La₂RbCsO₄ [No. 187], -3% uniaxial deformation along [11̄00]
functional: DFT (PBEsol)
effective mass of electrons: 0.62 m0

Na₂CsSbSe₄ [No. 121]
functional: DFT (PBEsol)
effective mass of electrons: 0.72 m0

C₇H₆N₄O [No. 2]
functional: r2SCAN+D3(BJ)
remark: doubtful
effective mass of electrons: 5.19 m0

BeCd₅S₃Te₃ [No. 8], (001) plane strained biaxially by -3.6%
functional: DFT (PBEsol)
effective mass of electrons: 0.12 m0

Sr3Mg2Li2As4 [P-3m1]
functional: DFT (PBEsol)
effective mass of electrons: 0.37 m0

C₄O₂Se₄ [No. 14], (010) plane strained biaxially by +1.5%
functional: PBEsol+D3(BJ)
effective mass of electrons: 3.43 m0

ZnCd₃Te₄ [No. 160]
functional: LMBJ
effective mass of electrons: 0.15 m0

ScGdO₃ [No. 194]
functional: r2SCAN meta-GGA
effective mass of electrons: 0.93 m0